1. hydroxyl-covered m-HfO2(-111) with terminal OH at 2.3/nm², bridging OH at 2.3/nm² and H2O at 2.3/nm², surface Hf atom (bonded to 6 O, and to N of the adsorbate; 1.9 Å below the adsorbate-free surface's top heavy atom) beside intact adsorbed pyridine, coverage 0.76 per nm²: r²SCAN+rVV10 smallest bond length d(Hf–O) 2.05 Å, longest Hf–O bond length 2.19 Å, bond length between surface Hf and adsorbate N 2.48 Å